First-principles data

At the r2SCAN+rVV10 shifted to the HSE06 gap level, AcMg₃P₃ in R-3, rhombohedral shows a long-wavelength refractive index of 2.75, an electronic dielectric constant of 7.59, an optical constant n at 589 nm of 3.15, a long-wavelength Δn of 0.105, a birefringence at a wavelength of 589 nm of 0.222 and a direct absorption edge (α = 1 μm⁻¹) of 2.44 eV.

According to r2SCAN+rVV10 shifted to the HSE06 gap, C₁₃H₁₄F₃NO₃ in P2₁, monoclinic has a long-wavelength refractive index of 1.63, an electronic dielectric constant of 2.66, an optical constant n at 589 nm of 1.66, a long-wavelength Δn of 0.097, a birefringence at a wavelength of 589 nm of 0.109 and an Abbe value of 34.

At the r2SCAN+rVV10 shifted to the HSE06 gap level, UOSeI in R3m, rhombohedral shows a long-wavelength refractive index of 3.26, an electronic dielectric constant of 10.7, an optical constant n at 589 nm of 3.37, a long-wavelength Δn of 0.271, a birefringence at a wavelength of 589 nm of 0.316 and a direct absorption edge (α = 1 μm⁻¹) of 1.21 eV.

According to r2SCAN+rVV10 shifted to the HSE06 gap, ordered In₀.₅Al₀.₅Sb in I-42d, tetragonal has a long-wavelength refractive index of 3.39, an electronic dielectric constant of 11.5, an optical constant n at 589 nm of 4.37, a long-wavelength Δn of 0.031, a birefringence at a wavelength of 589 nm of 0.043 and a direct absorption edge (α = 1 μm⁻¹) of 1.40 eV.

According to r2SCAN+rVV10 shifted to the HSE06 gap, C5H6BiCl4N in Cc has a long-wavelength refractive index of 1.88, an electronic dielectric constant of 3.53, an optical constant n at 589 nm of 1.93, a long-wavelength Δn of 0.131, a birefringence at a wavelength of 589 nm of 0.142 and an Abbe value of 22.

At the r2SCAN shifted to the HSE06 gap level, Sr₂Np₂O₇ in P2₁/m, monoclinic shows a long-wavelength refractive index of 2.00, an electronic dielectric constant of 4.01, an optical constant n at 589 nm of 2.06, a long-wavelength Δn of 0.120, a birefringence at a wavelength of 589 nm of 0.095 and an Abbe value of 17.

According to r2SCAN+U shifted to the HSE06 gap, nickel(II) nitrate in Pa-3, cubic has a long-wavelength refractive index of 1.73, an electronic dielectric constant of 2.98, an optical constant n at 589 nm of 1.76, an Abbe value of 34, a direct absorption edge (α = 1 μm⁻¹) of 5.56 eV and a calculated offset of the absorption onset above the band gap of 0.29 eV.

According to r2SCAN shifted to the HSE06 gap + SOC, RbKUO4 in I4mm has a long-wavelength refractive index of 1.83, an electronic dielectric constant of 3.36, an optical constant n at 589 nm of 1.88, a long-wavelength Δn of 0.017, a birefringence at a wavelength of 589 nm of 0.000 and an Abbe value of 27.

According to r2SCAN+U shifted to the HSE06 gap, ScVF₆ in Fm-3m, cubic has a long-wavelength refractive index of 1.46, an electronic dielectric constant of 2.13, an optical constant n at 589 nm of 1.47, an Abbe value of 53, a direct absorption edge (α = 1 μm⁻¹) of 3.74 eV and a calculated offset of the absorption onset above the band gap of 0.18 eV.

At the r2SCAN+U shifted to the HSE06 gap level, Ruddlesden-Popper BaLa₂Fe₂O₇ shows a long-wavelength refractive index of 2.17, an electronic dielectric constant of 4.73, an optical constant n at 589 nm of 2.25, a long-wavelength Δn of 0.030, a birefringence at a wavelength of 589 nm of 0.029 and an Abbe value of 22.

According to r2SCAN+rVV10 shifted to the HSE06 gap, C₁₈H₁₆BrNO₄ in P2₁, monoclinic has a long-wavelength refractive index of 1.74, an electronic dielectric constant of 3.01, an optical constant n at 589 nm of 1.77, a long-wavelength Δn of 0.140, a birefringence at a wavelength of 589 nm of 0.156 and an Abbe value of 25.

According to r2SCAN shifted to the HSE06 gap, ScIn₃F₆ in Fmmm, orthorhombic has a long-wavelength refractive index of 2.09, an electronic dielectric constant of 4.36, an optical constant n at 589 nm of 2.56, a long-wavelength Δn of 0.405, a birefringence at a wavelength of 589 nm of 1.225 and a direct absorption edge (α = 1 μm⁻¹) of 2.15 eV.

According to r2SCAN shifted to the HSE06 gap + SOC, Li2Ba2UO6 in R-3m has a long-wavelength refractive index of 1.90, an electronic dielectric constant of 3.63, an optical constant n at 589 nm of 1.94, a long-wavelength Δn of 0.072, a birefringence at a wavelength of 589 nm of 0.077 and an Abbe value of 37.

According to r2SCAN shifted to the HSE06 gap, KLiSiAs₂ in C2/m, monoclinic has a long-wavelength refractive index of 2.78, an electronic dielectric constant of 7.73, an optical constant n at 589 nm of 2.98, a long-wavelength Δn of 0.443, a birefringence at a wavelength of 589 nm of 0.345 and a direct absorption edge (α = 1 μm⁻¹) of 0.87 eV.

According to r2SCAN shifted to the HSE06 gap, Tl2TiGe3O9 in P63/m has a long-wavelength refractive index of 2.01, an electronic dielectric constant of 4.05, an optical constant n at 589 nm of 2.07, a long-wavelength Δn of 0.032, a birefringence at a wavelength of 589 nm of 0.034 and an Abbe value of 23.

According to r2SCAN+rVV10 shifted to the HSE06 gap, CsRbPtSe₂ in Imm2, orthorhombic has a long-wavelength refractive index of 2.37, an electronic dielectric constant of 5.61, an optical constant n at 589 nm of 2.56, a long-wavelength Δn of 0.598, a birefringence at a wavelength of 589 nm of 0.810 and a direct absorption edge (α = 1 μm⁻¹) of 2.72 eV.

At the r2SCAN shifted to the HSE06 gap level, Na₄BeF₆ in Cc, monoclinic shows a long-wavelength refractive index of 1.29, an electronic dielectric constant of 1.67, an optical constant n at 589 nm of 1.30, a long-wavelength Δn of 0.002, a birefringence at a wavelength of 589 nm of 0.002 and an Abbe value of 100.

At the r2SCAN+U shifted to the HSE06 gap level, LiMnF₅ in Pmmn, orthorhombic shows a long-wavelength refractive index of 1.59, an electronic dielectric constant of 2.54, an optical constant n at 589 nm of 1.62, a long-wavelength Δn of 0.096, a birefringence at a wavelength of 589 nm of 0.101 and an Abbe value of 28.

According to r2SCAN+U shifted to the HSE06 gap, Na₉U₃Si₄O₂₀F₂ in P2/m, monoclinic has a long-wavelength refractive index of 1.69, an electronic dielectric constant of 2.84, an optical constant n at 589 nm of 1.71, a long-wavelength Δn of 0.086, a birefringence at a wavelength of 589 nm of 0.085 and a direct absorption edge (α = 1 μm⁻¹) of 4.46 eV.

According to r2SCAN+rVV10 shifted to the HSE06 gap, PbPtBr6 in C2/c has a long-wavelength refractive index of 2.44, an electronic dielectric constant of 5.97, an optical constant n at 589 nm of 2.73, a long-wavelength Δn of 0.074, a birefringence at a wavelength of 589 nm of 0.137 and a direct absorption edge (α = 1 μm⁻¹) of 2.60 eV.

According to r2SCAN shifted to the HSE06 gap, Na₃Ag₃As₂ in R-3m, rhombohedral has a long-wavelength refractive index of 3.45, an electronic dielectric constant of 11.9, an optical constant n at 589 nm of 4.37, a long-wavelength Δn of 0.420, a birefringence at a wavelength of 589 nm of 0.681 and a direct absorption edge (α = 1 μm⁻¹) of 0.99 eV.

According to r2SCAN shifted to the HSE06 gap, BaSr₂IrO₆ in P2₁/c, monoclinic has a long-wavelength refractive index of 2.25, an electronic dielectric constant of 5.05, an optical constant n at 589 nm of 2.56, a long-wavelength Δn of 0.076, a birefringence at a wavelength of 589 nm of 0.214 and a direct absorption edge (α = 1 μm⁻¹) of 2.33 eV.

At the r2SCAN shifted to the HSE06 gap level, Ga2Mo3O12 in Pbcn shows a long-wavelength refractive index of 1.89, an electronic dielectric constant of 3.58, an optical constant n at 589 nm of 1.94, a long-wavelength Δn of 0.008, a birefringence at a wavelength of 589 nm of 0.009 and an Abbe value of 29.

At the r2SCAN shifted to the HSE06 gap level, Rb₃NaBe₂H₈ in P-3m1, trigonal shows a long-wavelength refractive index of 1.64, an electronic dielectric constant of 2.68, an optical constant n at 589 nm of 1.67, a long-wavelength Δn of 0.014, a birefringence at a wavelength of 589 nm of 0.015 and an Abbe value of 31.

At the r2SCAN+rVV10 shifted to the HSE06 gap level, NiPS₄ in P-1, triclinic shows a long-wavelength refractive index of 2.60, an electronic dielectric constant of 6.75, a long-wavelength Δn of 0.873, a birefringence at a wavelength of 589 nm of 0.262, a direct absorption edge (α = 1 μm⁻¹) of 1.64 eV and a calculated offset of the absorption onset above the band gap of 0.03 eV.

At the r2SCAN+rVV10 shifted to the HSE06 gap level, C₁₆H₁₂I₂ in R-3m, rhombohedral shows a long-wavelength refractive index of 1.83, an electronic dielectric constant of 3.35, an optical constant n at 589 nm of 1.87, a long-wavelength Δn of 0.257, a birefringence at a wavelength of 589 nm of 0.298 and an Abbe value of 29.

At the r2SCAN shifted to the HSE06 gap level, Rb2KNbOF5 in I4mm shows a long-wavelength refractive index of 1.51, an electronic dielectric constant of 2.28, an optical constant n at 589 nm of 1.52, a long-wavelength Δn of 0.094, a birefringence at a wavelength of 589 nm of 0.100 and an Abbe value of 62.

At the r2SCAN+rVV10 shifted to the HSE06 gap level, C₁₅H₁₃F in Cc, monoclinic shows a long-wavelength refractive index of 1.80, an electronic dielectric constant of 3.24, an optical constant n at 589 nm of 1.86, a long-wavelength Δn of 0.165, a birefringence at a wavelength of 589 nm of 0.202 and an Abbe value of 19.

At the r2SCAN shifted to the HSE06 gap + SOC level, CsTl₂Bi₂Cl₉ in P-3m1, trigonal shows a long-wavelength refractive index of 2.08, an electronic dielectric constant of 4.31, an optical constant n at 589 nm of 2.21, a long-wavelength Δn of 0.039, a birefringence at a wavelength of 589 nm of 0.046 and a direct absorption edge (α = 1 μm⁻¹) of 2.73 eV.

At the r2SCAN+rVV10 shifted to the HSE06 gap level, Sr4SnSe5 in I4 shows a long-wavelength refractive index of 2.49, an electronic dielectric constant of 6.18, an optical constant n at 589 nm of 2.79, a long-wavelength Δn of 0.107, a birefringence at a wavelength of 589 nm of 0.421 and a direct absorption edge (α = 1 μm⁻¹) of 2.53 eV.

According to r2SCAN+rVV10 shifted to the HSE06 gap, C₁₀H₈CoN₁₄ in C2/c, monoclinic has a long-wavelength refractive index of 1.75, an electronic dielectric constant of 3.07, an optical constant n at 589 nm of 1.79, a long-wavelength Δn of 0.127, a birefringence at a wavelength of 589 nm of 0.138 and an Abbe value of 24.

At the r2SCAN+rVV10 shifted to the HSE06 gap level, rubidium disulfide in Immm, orthorhombic shows a long-wavelength refractive index of 1.74, an electronic dielectric constant of 3.02, an optical constant n at 589 nm of 1.79, a long-wavelength Δn of 0.197, a birefringence at a wavelength of 589 nm of 0.223 and an Abbe value of 19.